Computed values

Crystal, Case, Theory, Remark, Result
an O vacancy with added NH near the interface of amorphous HfO2 on monolayer WSe2, 2.0 Å into the amorphous HfO2 from interface 1, r2SCAN+rVV10, one site in one model; the defect moves or rebonds away from this site; includes a wider rearrangement of the stack; a lower structure may be missing; not checked against measurements, "passivation reaction energy (negative if exothermic) exchanging atoms with N2 molecules and H2 molecules (Fermi level at mid-gap of monolayer WSe2) -2.42 eV; passivation reaction energy (negative if exothermic) from NH3, releasing H2 (Fermi level at mid-gap of monolayer WSe2) -1.43 eV"
interfacial O-vacancy–NH complex at the amorphous SiO2/β-Ga2O3(-201) interface, "interface 1, 1.0 Å deep in β-Ga2O3", HISS, one site in one model; not checked against measurements, "passivation reaction energy (negative if exothermic) exchanging atoms with N2 molecules and H2 molecules (Fermi level at mid-gap of β-Ga2O3) -1.58 eV; passivation reaction energy (negative if exothermic) from NH3, releasing H2 (Fermi level at mid-gap of β-Ga2O3) -0.36 eV"